Crystal; System; Functional; Remark; ⁶⁷Zn NQCC (C_Q) [MHz]
amorphous InGaZnO4 with a low mass density of 4.75 g cm⁻³; Zn atom (bonded to 4 O at 1.89 to 1.96 Å), pristine, quenched model 8; LAK on r2SCAN geometries; "such values missed their lab check; a learned potential made the glass"; 14.3